When cubic perovskite BaMoO3 in Pm-3m, cubic is calculated with r2SCAN, the largest atomic moment is 0.82 μB, the magnetisation is 0.00 T, the size of the spin polarisation at Fermi level is 0.00 % and the lead of parallel spins over the best other order is -112 meV per magnetic atom.
We ran r2SCAN on malayaite (CaSnSiO5) and found that its depth of the self-trapped electron's level is 1.60 eV and its electron self-trapping energy is 0.08 eV.
When Rb3Li(O2)4 in I4/mmm, tetragonal is calculated with HSE06 (remark: the magnetic order is undecided), the net magnetic moment is 0.33 μB per atom.
When La16Pd31HgB32C16 in I-42m, tetragonal is calculated with r2SCAN, the formation energy is -0.56 eV per atom.
When Y5Ga3 in C2/c, monoclinic (no spin) is calculated with r2SCAN, the density is 5.17 g/cm³, the cohesive energy is 4.24 eV/atom and the states at Fermi level is 0.65 per eV per atom.
We ran r2SCAN on a He_i center in Ti3NbC in C2/m, monoclinic and found that its binding energy of one added He atom is -2.23 eV, its volume that one added He atom takes up is 4.9 Å³ and its change of the cell's net moment with one He atom added is 0.00 μB.
When Ni7Pt in Fm-3m, cubic is calculated with r2SCAN, the energy of the cheapest swap of two unlike atoms is 0.01 eV.
When Mn3ZnN antiperovskite (double counting: fixed, kelvin: 600) is calculated with r²SCAN+DMFT at 600 K with a fixed double counting, paramagnetic, the paramagnet's gap by DMFT is 0.0 eV and the largest instantaneous local moment along one axis by DMFT is 3.01 μB.
We ran r²SCAN+rVV10 on the (100) surface plane of Sn2O3 in P2_1/c, monoclinic and found that its ionization potential is 5.62 eV.
We ran r2SCAN on the (210) surface plane of MgHfIr2 in Fm-3m, cubic and found that its surface energy is 2.57 J/m².
When ErYAl in Pnma, orthorhombic is calculated with r2SCAN, the mean energy of a set of vacancies is 1.54 eV.
When the (111) surface plane of C2SO4F4 in P2_1/c, monoclinic is calculated with r²SCAN+rVV10, the surface energy is 0.12 J/m².
When Ba7LuAl16O32 in P1, triclinic is calculated with r2SCAN, the formation energy is -3.28 eV per atom.
We ran r2SCAN on NiTi4S8 in C2/m and found that its largest atomic moment is 0.98 μB, its magnetisation is 0.00 T, its size of the spin polarisation at Fermi level is 0.00 % and its lead of parallel spins over the best other order is -7 meV per magnetic atom.
When KAs4O6(N3) in P6/mmm, hexagonal is calculated with HSE06, the calculated least direct gap is 4.46 eV.
We ran r2SCAN on KYRuH6 in F-43m, cubic and found that its volume is 10.7 Å³ per atom.